{"compound": "non-polar orthorhombic HfO2 (space group Pbcn) co-doped with 3.12 cat.% Sr and 6.25 cat.% Ta", "system": "relaxed lattice parameters and positions (zero stress), one Hf29Ta2SrO64 SQS, no configurational averaging", "method": "GGA-PBEsol", "remark": "not checked against measurements", "shortest edge of the pseudocubic cell [Å]": 4.916, "middle edge of the pseudocubic cell [Å]": 5.203, "longest edge of the pseudocubic cell [Å]": 5.717}
{"compound": "antipolar orthorhombic (Pbca) ZrO2 doped with 6.25 cat.% Na, charge-compensated by oxygen vacancies on 4.69% of the O sites", "system": "relaxed lattice parameters and positions (zero stress), one Zr30Na2O61 SQS, no configurational averaging", "method": "r2SCAN+rVV10", "remark": "not checked against measurements", "shortest edge of the pseudocubic cell [Å]": 5.031, "middle edge of the pseudocubic cell [Å]": 5.134, "longest edge of the pseudocubic cell [Å]": 5.249}